gaseous WCl3Br2⁻, anion of: dibromotrichlorotungsten | ωB97M-V//ωB97X-D3(BJ) | ground-state spin multiplicity (2S + 1) 3